compound & space group & system & functional & EA [eV] \\
\hline
InGaN2(0 1 0) surface & No. 8 & 8.4-Å-thick slab & r2SCAN+D3(BJ) & 4.56 \\